We ran PBE on a (010) slab of baddeleyite (ZrO2) (film thickness 5.2 Å) and found that its ionization energy is 3.79 eV.
We ran RPBE on the (11-20) trigonal Cd2HgS2Se surface (P3m1) (film thickness 4.3 Å) and found that its ionization energy is 5.57 eV.
We ran SCAN on the (11-20) trigonal Na2PtC2 surface (P-3m1) (film thickness 4.5 Å) and found that its ionization energy is 2.95 eV.
When the (110) surface of zinc-blende BP (F-43m) (11.3 Å film) is calculated with r2SCAN+rVV10, the ionization energy is 5.77 eV.
When the (11-20) trigonal CaZn2Sb2 surface (P-3m1) (film thickness 6.6 Å) is calculated with PBE, the ionization energy is 3.97 eV.
We ran PBEsol on the (010) orthorhombic Ga3P2As surface (Imm2) (film thickness 17.5 Å) and found that its ionization energy is 5.09 eV.
We ran rev-vdW-DF2 on a two-dimensional (2D) nanosheet of monoclinic Sc4SeTe5 (Cm) (2-layer-thick film) and found that its ionization energy is 5.51 eV.
We ran HSE06@PBE on a two-dimensional (2D) nanosheet of monoclinic MoSSe (Cm) (2-layer-thick film) (remark: doubtful) and found that its ionization energy is 4.93 eV.
When the (11-20) trigonal GaAlP2 surface (P3m1) (film thickness 9.7 Å) is calculated with HSE06@PBE, the ionization energy is 6.08 eV.
We ran LDA on a two-dimensional (2D) nanosheet of WSSe (remark: doubtful) and found that its ionization energy is 5.36 eV.
When the (11-20) R8 Si surface (R-3) (d_slab = 16.4 Å, hydrogen termination) is calculated with PBEsol, the ionization energy is 4.26 eV.
We ran LDA on the (110) tetragonal Mg2SSe surface (P4/mmm) (film thickness 13.3 Å) and found that its ionization energy is 5.49 eV.
When the (001) triclinic Fe2SbAsS2 surface (P-1) (film thickness 10.8 Å) is calculated with SCAN (remark: doubtful), the ionization energy is 4.94 eV.
We ran HSE06@PBE on the (10-10) trigonal Al5GaN6 surface (P31m) (film thickness 14.1 Å) and found that its ionization energy is 6.76 eV.
We ran LDA on the (001) rocksalt PbSe surface (Fm-3m) (film thickness 15.5 Å) and found that its ionization energy is 4.55 eV.
When a sheet of BiSbSe2Te (R3m) (3 layers) is calculated with PBEsol+D3(BJ), the ionization energy is 5.39 eV.